DFT results

formula & case & method & remark & shortest bond from adsorbate O to surface W [Å] \\
\hline
OH on the W-ended clean WC(0001) slab & coverage 1.14 per nm², intact & vdW-DF2 & at best metastable, as a reacted form is lower in r2SCAN+rVV10 & 2.23 \\